Computed values

## amorphous In-Ga-Zn oxide (In:Ga:Zn = 2:2:1), O atom (bonded to 3 In and 1 Ga at 1.94 to 2.29 Å), defect-free, quenched sample 3
LAK on r2SCAN geometries results
remark: such values missed their lab check; a learned potential made the glass; the sign means little, as η is near 1
¹⁷O quadrupolar coupling constant C_Q: 1.79 MHz

## otherwise bare Si(001)-(2×1), reaction SiCl2* → SiCl* + Cl* (decomposition of an adsorbed fragment; the group's Cl moves to a surface Si atom that is bonded to its site) bridging neighbouring atoms of two dimers in one row (Si and Si), surface supercell of 2.36 nm²
HSE06-D3(BJ)//r2SCAN+rVV10 results
remark: not checked against measurements; a state with two lone dangling bonds may have a lower, spin-polarized form
E_rxn: -0.26 eV

## a-In-Ga-O (cation ratio In:Ga = 3:1), O atom (bonded to 1 In and 2 Ga; to 2 In and 1 Ga without the defect; 2.46 Å from the defect) at an O vacancy holding one H (charge -1; as H on metal; the missing O was bonded to 2 In and 1 Ga; nearest metals In at 2.0 Å, In at 2.0 Å, In at 3.4 Å, In at 3.4 Å and In at 3.5 Å)
HSE06 on r2SCAN geometries results
remark: such values missed their lab check; a learned potential made the glass; metals trap two of the electrons, and in HSE06 such forms are almost never as stable as charge +1
¹⁷O quadrupolar coupling constant C_Q: 5.81 MHz

## low-cristobalite SiO₂ (101) facet terminated by single silanols at 4.9/nm², Si atom (in C4H15HfN2O3Si; bonded to H, O and 2 N) of the adsorbed product of the step Hf-O-H* + SiH(NMe2)3 → Hf-O-SiH(NMe2)2* + HNMe2 (earlier: HfCl4 binds at O-H and loses Cl as HCl, then H2O replaces the grafted group's Cl with OH, releasing HCl (three times)), θ = 0.61 nm⁻²
PBEsol ΔSCF on r2SCAN+rVV10 geometries results
remark: its lab check passed, but had no case like this; the product may have lower forms
Si 2p3/2 core-level binding energy (CLBE, from the surface's pre-adsorption vacuum level, aligned to one measured peak): 107.03 eV
binding energy offset of the silicon 2p3/2 photoemission peak from the substrate's own peak: -1.37 eV